Calculated properties

compound; space group; system; functional; remark; result
Ba₃Pd₂Ge₄(110); C2/m; 11.9 Å film; r2SCAN; -; density of states within about 0.2 eV of the Fermi energy 0.634 states/eV per atom
MnSnSe₄; C2/m; neutral tin vacancy defect, 36-atom cell; HSE06; -; "total spin magnetic moment of the cell 14 μ_B; largest on-site spin moment 3.814 μ_B"
LaRuCo2; R3m; -; HSE06; doubtful: it includes the strain energy of another functional's geometry; formation energy per atom -0.14 eV per atom
Co₃Pt₂Al; P4/mmm; -; MACE-MPA-0 (machine-learned potential); -; min. optical phonon freq. at Γ (imag. as negative) 70.53 cm⁻¹
ScZrRh₂; P4/mmm; -; r2SCAN+SOC; -; density of states within about 0.4 eV of the Fermi energy 0.710 states/eV per atom
Ta₃Pd₇Au₂; I4/mmm; -; PBEsol; -; density of states within about 0.4 eV of the Fermi energy 0.472 states/eV per atom
GaAl₂P₂As; Cm; -; r2SCAN; -; "unit-cell parameter a 12.98 Å; cell length b 3.916 Å; cell length c 5.536 Å"
Ti₃MoGa₂(100); Cmmm; 6.4 Å film; SG4; -; density of states within about 0.2 eV of the Fermi energy 1.281 states/eV per atom
BaGaAl; P4/nmm; -; N12-SX; -; computed band gap Eg 0.00 eV
La₂Ir₂Pt₂P₃; I4̄m2; -; PBEsol; without LO-TO splitting; highest Γ-point phonon frequency 448 cm⁻¹
Cu; -; substitutional vanadium atom, 12.5% V; r2SCAN; -; "density of states within about 0.4 eV of the Fermi energy 0.475 states/eV per atom; DOS spin polarization near EF 21.90 %; total spin magnetic moment of the cell 3.048 μ_B; largest on-site spin moment 2.284 μ_B"
ZnInNO; Pca2₁; neutral oxygen vacancy defect, 32-atom cell, from the pure elements; r2SCAN; -; defect formation energy 4.17 eV
BaPt₂Sb₂; C2/m; neutral antimony vacancy defect (4-fold site), 40-atom cell; HSE03; -; density of states within about 0.4 eV of the Fermi energy 0.413 states/eV per atom
CdAl₄As₄Se; R3m; -; MACE-MPA-0 (machine-learned potential); -; "G_VRH 28.49 GPa; E_Hill 75.50 GPa; elastic constant C11 118.3 GPa; elastic constant C12 52.11 GPa; elastic constant C13 44.72 GPa; elastic constant C33 128.3 GPa"
Fe₁₁Si₅; Pm3̄m; manganese-on-iron substitution (next to 3 Fe and 5 Si), 1 in 22; PBEsol; -; "density of states within about 0.4 eV of the Fermi energy 0.768 states/eV per atom; DOS spin polarization near EF 38.61 %; total spin magnetic moment of the cell 23.06 μ_B; largest on-site spin moment 2.567 μ_B"
ZrNb₄Mn₅(110); P4/mmm; 4.3 Å film; r2SCAN; -; "DOS spin polarization near EF -16.96 %; largest on-site spin moment 3.110 μ_B"
Ni₃Fe₃Cu₂; Cmmm; -; EAM (force field); -; volume 11.5 A^3/atom
Y₃Au₂Ga; P4/mmm; calcium-on-yttrium substitution (next to 4 Au and 4 Ga), 1 in 12; r2SCAN+D3(BJ); -; density of states within about 0.4 eV of the Fermi energy 0.530 states/eV per atom
Li₂TlMnBr₆; P1̄; neutral bromine vacancy defect (site 2 of 3), 30-atom cell; r2SCAN; -; "total spin magnetic moment of the cell 13 μ_B; largest on-site spin moment 4.234 μ_B"
FeB-type HfSi; -; neutral silicon self-interstitial, 32-atom cell, Si-rich; AM05; doubtful: it includes the strain energy of another functional's geometry; defect formation energy 3.98 eV
Ca3PdAl3Ge2; P-62m; -; PET-OMAD-S (machine-learned potential); -; "elastic constant C44 66.80 GPa; ν_VRH 0.194; longitudinal wave velocity of the polycrystalline aggregate 5.833 km s⁻¹; polycrystalline shear wave velocity 3.593 km s⁻¹; Debye temperature (elastic) 435.3 K"
CoPd₃(112̄0); R3̄m; 6.7 Å film; GAM; -; work function φ 4.39 eV
kullerudite (NiSe₂); -; (001) face, 3.6 Å film; PBEsol; -; work function φ 4.76 eV
Sr2SnGe2; P4/mbm; -; r2SCAN; -; "unit-cell parameter a 7.655 Å; cell length c 4.739 Å"